Computed values

## HfO2 (space group Pbcn), compare: structure
PBEsol against the same structure relaxed again results
E − E_ref (PBEsol, ref: lower-energy structure in the trial report): 41 meV atom⁻¹